compound	space group	case	theory	remark	result
α-cristobalite SiO₂(101) with a single-silanol density of 4.9 nm⁻²	-	band of the rock of CH3 bonded to Si (mixed with the antisymmetric Si-C stretch of CH3 bonded to Si; the 2nd highest in wavenumber of 3 such; 2 modes per cell) at the reacting site before the step O-SiMe3* + [AlMe2(OiPr)]2 → O-Al2Me3(OiPr)2* + SiMe4 (earlier: SiMe3(NMe2) binds at O-H and loses NMe2 as HNMe2), cell area 1.6 nm²	rev-vdW-DF2	such values missed their lab check in r2SCAN+rVV10	ω_harm (intensity-weighted mean) 748 1/cm
(0001) face of beta-Si₃N₄ carrying 6.0 OH sites and 6.0 NH sites per nm²	-	band of the symmetric C-H stretch of CH3 bonded to N (6 modes per cell) at the reacting site after the step O-H* + Hf(NMe2)4 → O-Hf(NMe2)3* + HNMe2, cell area 1.5 nm²	DFT (PBEsol)	not checked against measurements; the product may have lower forms; rough, from few k-points	infrared intensity per cell, sum of the two in-plane polarizations 460 km/mol
pristine W(100)	-	one impact of a neutral 15 eV He atom, normal incidence, impact parameters 1.16 Å and 1.63 Å to two topmost W atoms, T = 0 K	r²SCAN+rVV10 on r²SCAN geometries	not checked against measurements; one trajectory, not a mean; too near zero to tell its sign	ΔE from the pre-impact slab and free projectile to the relaxed slab and everything that left it, at rest -0.10 eV
reaction Mo(C6H6)2(g) + 2/3 Si3H8(g) → MoSi2(s) + C6H6(g) + 3 C2H2(g) + 8/3 H2(g)	-	-	rev-vdW-DF2	this method missed its lab check, putting depositions too far uphill	ΔE_elec of reaction 3.76 eV; Gibbs reaction energy at 200 °C, all gases at 1 bar each 0.05 eV; Gibbs reaction energy at 300 °C, all gases at 1 bar each -0.64 eV; Gibbs reaction energy at 400 °C, all gases at 1 bar each -1.34 eV
amorphous oxide with a metal composition of In:Ga:Zn = 2:1:3	-	O atom (bonded to 1 In and 3 Zn; 3.05 Å from the defect) at interstitial H (charge +1; as a hydroxyl; nearest metals In at 2.4 Å, Zn at 2.4 Å, Zn at 2.5 Å, Zn at 2.6 Å and Zn at 2.7 Å)	HSE06 on r²SCAN geometries	such values missed their lab check; a learned potential made the glass; the sign means little, as η is near 1	¹⁷O quadrupole coupling constant (C_Q) -2.45 MHz
Si₂W	I4/mmm	freestanding 1.14-nm-thick (110)-oriented thin film, 5 atomic planes, ordered array of 5.6 H adatoms per nm² on the upper surface, at 300 K, current flow in the [1-1-1] direction	PBEsol on rescaled r²SCAN geometries	not checked against measurements	Sharvin conductance per unit width 6.62 G₀/nm; Sharvin conductance per unit cross section GSh/A 0.452 ×10¹⁵ S/m²; area-normalized ballistic conductance relative to bulk 2.69; electrical conductivity normalized to the bulk value for the same constant relaxation time 1.44; ballistic conductance relative to the clean film along the same crystal direction 1.00
Pt(CO)₂* → Pt(CO)* + CO* on Pt(111)	-	-	harmonic transition-state theory on optB88-vdW//rev-vdW-DF2	the same calculation in rev-vdW-DF2 missed its lab check on barriers	log10 of the forward rate constant in s⁻¹ at 200 °C 11.3; log10 of the forward rate constant in s⁻¹ at 300 °C 11.6; log10 of the forward rate constant in s⁻¹ at 400 °C 11.8; log10 kb (s⁻¹ per site, unit coverages) at 300 °C 10.2
monoclinic HfO2	P21/c	Zr on Hf's site next to Zr on Hf's site, charge -1, spin 1/2, about C1 symmetry, nucleus: O with 2 Hf at 2.11 to 2.25 Å and 2 Zr at 2.15 to 2.21 Å, 2.21 Å from the atom with the most spin	PBEsol on HSE06 geometries	-	¹⁷O Fermi contact term 1.96 MHz; ¹⁷O anisotropic HFCC A_aniso (A∥ = A_iso + 2A_aniso) -5.36 MHz; quadrupolar coupling constant χ of oxygen-17 0.33 MHz; integrated spin magnetization in the atom's Voronoi volume 0.068 electrons
the reaction Ni(acac)2(g) + 2 BH3(g) → Ni(s) + 2 BH2OC(CH3)(CHC(CH3)(O))(g) + H2(g)	-	acac: acetylacetonate	RPBE//rev-vdW-DF2	this method missed its lab check, putting depositions too far uphill	ΔE_elec of reaction -3.57 eV; Gibbs reaction energy at 200 °C, all gases at 1 bar each -3.41 eV; Gibbs reaction energy at 300 °C, all gases at 1 bar each -3.38 eV; Gibbs reaction energy at 400 °C, all gases at 1 bar each -3.36 eV
amorphous oxide with a metal composition of In:Ga:Zn = 1:3:2	-	O atom (bonded to 1 In, 1 Ga and 1 Zn; 3.33 Å from the defect) at an O vacancy (charge 0; the missing O was bonded to 1 In and 2 Ga; nearest metals Ga at 1.8 Å, In at 1.8 Å, Ga at 2.8 Å, Ga at 3.3 Å and Zn at 3.3 Å)	HSE06 on r²SCAN geometries	such values missed their lab check; a learned potential made the glass	¹⁷O quadrupole coupling constant (C_Q) 5.49 MHz
amorphous oxide with a metal composition of In:Ga:Zn = 3:2:1	-	O atom (of a hydroxyl; neighbours In at 2.12 Å (which has 6 O), In at 2.26 Å (6 O); H at 0.976 Å; 0.98 Å from the defect) at interstitial H (charge +1; as a hydroxyl; nearest metals Ga at 2.5 Å, In at 2.6 Å, In at 2.7 Å, In at 2.8 Å and In at 2.8 Å)	LAK with a full core hole on r²SCAN geometries	such values missed their lab check; a learned potential made the glass	chemical shift of the O K absorption edge onset vs. the same atom with the defect absent 1.00 eV; O K-edge XAS centroid shift vs. the same atom in the defect-free structure 0.85 eV
NbSi₂	P6₂22	point defect Bi_Nb, element-rich limits at μi = μi(pure element) or where a vacancy formation energy reaches zero, other compounds neglected	RPBE on r²SCAN geometries	not checked against measurements	solution energy of Bi under Nb-rich conditions, relative to bulk Bi 6.19 eV; solution energy of Bi under Si-rich conditions, relative to bulk Bi 4.61 eV